DFT results

We ran RPBE//rev-vdW-DF2 on the reaction Ir(Me-amd)(CO)2* → Ir(CH3NC(CH3)NCH2)(CO)2* + H* on Ir(111) precovered with 6.2 CN per nm² (1.61 nm² cell, Me-amd: N,N'-dimethylacetamidinate) (remark: the layer rearranges into a higher form than its reference, and a lower one may exist; the search may have missed a lower arrangement of the layer; the top lies below the separated reactants or products) and found that its E_TS − E_IS, with the adsorbed reactant as initial state is 1.20 eV, its reverse activation energy relative to the separately adsorbed products is -1.58 eV and its apparent activation barrier, referenced to the gas-phase reactant is -1.81 eV.
We ran r2SCAN+rVV10//rev-vdW-DF2 on the reaction Ti(N(CH3)2)4* → Ti(CH3NCH2)(N(CH3)2)3* + H* on Si/Ti-terminated C54-TiSi2(131) (axes a < b < c) (remark: the same calculation in rev-vdW-DF2 missed its lab check) and found that its E_TS − E_IS, with the adsorbed reactant as initial state is 1.00 eV and its apparent activation barrier, referenced to the gas-phase reactant is -2.09 eV.
We ran r2SCAN+rVV10//rev-vdW-DF2 on CH2CHN(CH2)CH2(ads) → CH2CHNCH2(ads) + CH2(ads) on Ni2Al3(10-11) with Al termination (remark: the same calculation in rev-vdW-DF2 missed its lab check) and found that its E_TS − E_IS, with the adsorbed reactant as initial state is 1.75 eV.
We ran rev-vdW-DF2 on the reaction Rh(C2H4)2(Cp)* → Rh(C2H4)2* + (Cp)* on Rh(211) precovered with 7.9 NH per nm² (1.78 nm² cell) (remark: this method missed its lab check on clean surfaces' barriers) and found that its E_TS − E_IS, with the adsorbed reactant as initial state is 0.95 eV.
We ran optB88-vdW//rev-vdW-DF2 on the reaction SiCl4* → SiCl3* + Cl* on Si-terminated tetragonal MoSi2(112) precovered with 8.1 Cl per nm² (1.24 nm² cell) (remark: the same calculation in rev-vdW-DF2 missed its lab check on clean surfaces' barriers; the surface itself rearranges; the layer has a lower arrangement that the search missed; the saddle has no imaginary mode on a rigid slab; the layer rearranges into a higher form than its reference, and a lower one may exist; may include a further rebuilding of the surface; the saddle is mainly another motion than the bond's breaking) and found that its E_TS − E_IS, with the adsorbed reactant as initial state is 2.50 eV.
When the reaction Si2H6* → 2 SiH3* on Ni/Si-terminated NiSi(111) precovered with 8.6 CO per nm² (1.16 nm² cell) is calculated with r2SCAN+rVV10//rev-vdW-DF2 (remark: the same calculation in rev-vdW-DF2 missed its lab check on clean surfaces' barriers; the surface itself rearranges; the saddle has no imaginary mode on a rigid slab; the layer rearranges into a higher form than its reference, and a lower one may exist; DFT didn't follow the whole path), the E_TS − E_IS, with the adsorbed reactant as initial state is 1.83 eV.
When the reaction Si3H8* → SiH3SiH2* + SiH3* on Si-terminated MnP-type RhSi(011) (axes b < a < c) precovered with 10.1 F per nm² (1.58 nm² of surface per periodic cell) is calculated with rev-vdW-DF2 (remark: this method missed its lab check on clean surfaces' barriers; the surface itself rearranges; the layer rearranges into a lower form than its reference; the layer has a lower arrangement that the search missed; counts from the reactant's rearranged layer; the top may be too high, as its layer is in a higher form than the reactant's; may include a further rebuilding of the surface; only an estimate, as no saddle converged), the E_TS − E_IS, with the adsorbed reactant as initial state is 1.38 eV.
We ran optB88-vdW//rev-vdW-DF2 on the reaction SiH3Cl* → SiH3* + Cl* on Si-terminated CoSi2(111) precovered with 2.7 Me-amd per nm² (1.49 nm² cell, Me-amd: N,N'-dimethylacetamidinate) (remark: the same calculation in rev-vdW-DF2 missed its lab check on clean surfaces' barriers; the layer has a lower arrangement that the search missed; the saddle is mainly another motion than the bond's breaking) and found that its E_TS − E_IS, with the adsorbed reactant as initial state is 0.77 eV.
When the reaction Mo(CH2CHCH2)Cp(CO)2* → Mo(cyclo[CCHCHCHCH])(CH2CHCH2)(CO)2* + H* on Mo(110) precovered with 4.6 O per nm² (1.75 nm² cell) is calculated with RPBE//rev-vdW-DF2 (remark: the barrier may be too high, as the path starts above the reactants' lowest state), the E_TS − E_IS, with the adsorbed reactant as initial state is 1.97 eV and the ΔΔE_TS (covered − clean, each vs. gas phase) is 1.27 eV.
When the reaction Al(Me-amd)Cl2* → AlCl2* + Me-amd* on Al/Cu-terminated θ-CuAl2(101) (Me-amd: N,N'-dimethylacetamidinate) is calculated with rev-vdW-DF2 (remark: this method missed its lab check; the top lies below the separated reactants or products), the E_TS − E_IS, with the adsorbed reactant as initial state is 0.27 eV and the apparent activation barrier, referenced to the gas-phase reactant is -1.25 eV.
When H2O* dissociation to OH* + H* on CH3/Ru(0001) with 6.9 CH3 species/nm² (1.02 nm² of surface per periodic cell) is calculated with optB88-vdW//rev-vdW-DF2 (remark: the same calculation in rev-vdW-DF2 missed its lab check on clean surfaces' barriers), the E_TS − E_IS, with the adsorbed reactant as initial state is 0.59 eV, the reverse activation energy relative to the separately adsorbed products is 0.87 eV and the ΔΔE_TS (covered − clean, each vs. gas phase) is -0.06 eV.
When Hf(NH)F4(a) → Hf(NH)F3(a) + F(a) on HfN(100)-Hf/N is calculated with rev-vdW-DF2 (remark: this method missed its lab check), the E_TS − E_IS, with the adsorbed reactant as initial state is 1.26 eV.
When the surface reaction Ni(CO)4(a) → Ni(CO)3(a) + CO(a) on Si-terminated NiSi2(111) with H preadsorbed at 5.2 atoms nm⁻² (1.15 nm² of surface per periodic cell) is calculated with r2SCAN+rVV10//rev-vdW-DF2 (remark: the same calculation in rev-vdW-DF2 missed its lab check on clean surfaces' barriers; an adsorbed state may be short-lived), the E_TS − E_IS, with the adsorbed reactant as initial state is 0.24 eV.
When the dissociation of adsorbed Co(CO)3(NO) into adsorbed Co(CO)2(NO) and CO on the Co/Si-terminated CoSi(100) surface bearing 6.8 Cl atoms per nm² (1.17 nm² of surface per periodic cell) is calculated with RPBE//rev-vdW-DF2 (remark: the surface itself rearranges; a bond is so stretched that an adsorbate may be little more than its pieces; the layer rearranges into a higher form than its reference, and a lower one may exist; the reactant is unbound in this method, so this means little), the E_TS − E_IS, with the adsorbed reactant as initial state is 1.06 eV.
When the reaction Al(N(CH3)2)2Cl* → Al(N(CH3)2)Cl* + N(CH3)2* on Al/Cu-terminated η2-CuAl(001) (axes b < c < a) is calculated with r2SCAN+rVV10//rev-vdW-DF2 (remark: the same calculation in rev-vdW-DF2 missed its lab check; the barrier may be too low, as DFT didn't follow the whole path), the E_TS − E_IS, with the adsorbed reactant as initial state is 1.11 eV and the apparent activation barrier, referenced to the gas-phase reactant is -2.27 eV.
When the reaction AlH2(acac)* → AlH2* + acac* on Al-terminated NiAl(100) (acac: acetylacetonate) is calculated with RPBE//rev-vdW-DF2 (remark: a bond is so stretched that an adsorbate may be little more than its pieces), the E_TS − E_IS, with the adsorbed reactant as initial state is 0.75 eV.
We ran RPBE//rev-vdW-DF2 on the reaction CH3N* → CH3* + N* on Al/Ru-terminated RuAl(110) and found that its E_TS − E_IS, with the adsorbed reactant as initial state is 1.52 eV.
We ran rev-vdW-DF2 on the reaction SiH3N(CH3)2* → SiH2N(CH3)2* + H* on Si-terminated tetragonal WSi2(112) precovered with 4.8 CH3 per nm² (1.24 nm² of surface per periodic cell) (remark: this method missed its lab check on clean surfaces' barriers; the surface itself rearranges) and found that its E_TS − E_IS, with the adsorbed reactant as initial state is 1.39 eV and its apparent activation barrier, referenced to the gas-phase reactant is 1.08 eV.